Calculations on the (10-10) surface of Nb2N3 (P-3m1) (10.4 Å film) with rev-vdW-DF2 (remark: doubtful: it includes the strain energy of another functional's geometry) yield a surface energy of 2.32 J/m2.